First-principles data

Within HSE, a substitutional Hf impurity at the Al site next to a substitutional C impurity at the N site in wurtzite AlN (P6_3mc) (charge -1, spin 1/2, about Cs symmetry, nucleus: N with 4 Al at 1.85 to 1.91 Å, 3.6 Å from the atom with the most spin) is found to have a principal ¹⁴N hyperfine value (smallest in size) of 36.5 MHz, a principal ¹⁴N hyperfine value (middle in size) of 36.7 MHz, a principal ¹⁴N hyperfine value (largest in size) of 43.7 MHz and a core-polarization part of the isotropic ¹⁴N hyperfine coupling of -1.57 MHz.
An O-on-N antisite next to a substitutional Al impurity at the Si site in sinoite (Si2N2O) (charge -1, spin 1/2, about C1 symmetry, nucleus: N with 3 Si at 1.73 to 1.74 Å, 2.73 Å from the atom with the most spin) was studied in HSE (remark: this charge is never the stable one), where its principal ¹⁴N hyperfine value (smallest in size) equals 5.50 MHz, its principal ¹⁴N hyperfine value (middle in size) equals 5.52 MHz, its principal ¹⁴N hyperfine value (largest in size) equals 12.2 MHz and its core-polarization part of the isotropic ¹⁴N hyperfine coupling equals -1.95 MHz.
Within HSE, the Al vacancy next to a substitutional N impurity at the O site in theta-Al2O3 (C2/m) (charge +1, spin 1/2, on the Al site with 4 O at a mean 1.77 Å and the O site with 3 Al at a mean 1.83 Å, about C1 symmetry, nucleus: N with 1 O at 1.20 Å, part of the defect and with the most spin) is found to have a principal ¹⁴N hyperfine value (smallest in size) of -23.5 MHz, a principal ¹⁴N hyperfine value (middle in size) of -29.5 MHz, a principal ¹⁴N hyperfine value (largest in size) of 107 MHz and a core-polarization part of the isotropic ¹⁴N hyperfine coupling of -45.5 MHz.
A substitutional Al impurity at the B site in h-BN (at the measured lattice, charge -1, spin 1/2, about Cs symmetry, nucleus: N with 2 B at 1.41 Å and 1 Al at 1.78 Å, 3.63 Å from the atom with the most spin, mean of 2 alike) was studied in HSE (remark: this charge is never the stable one), where its principal ¹⁴N hyperfine value (smallest in size) equals 2.99 MHz, its principal ¹⁴N hyperfine value (middle in size) equals 3.03 MHz, its principal ¹⁴N hyperfine value (largest in size) equals 4.58 MHz and its core-polarization part of the isotropic ¹⁴N hyperfine coupling equals -0.30 MHz.